Calculated properties

dimerized Si(100)-(2×1) with one terminal Si-F bond per dimer atom, etch step (*Si)2(*SiF)SiF → the surface without it + SiF2(g) (SiF2 leaving, with its neighbour's F; biaxially strained by +2%), 1.23 nm² cell; HSE06-D3(BJ)//r2SCAN+rVV10 (remark: r2SCAN+rVV10 missed its lab check on barriers; for the first to leave a perfect terrace); activation barrier 4.78 eV; reverse barrier (from an intermediate) 0.55 eV; overall barrier (largest rise from any state to a later one, desorption included) 5.23 eV
bare TiN(100), ordered monolayer of the carboxylic acid C13H23F3O2 (R-COOH → RCOO* + ½ H2, R = 12,12,12-trifluorododecyl), 4.48 molecules per nm², 2 per cell; rev-vdW-DF2 (remark: not checked against measurements); reaction energy per molecule (from the uncoated surface and the gas, negative if favourable) -3.25 eV; reaction energy per area (from the uncoated surface and the gas, negative if favourable) -14.6 eV/nm²; work function of the uncoated surface 3.19 eV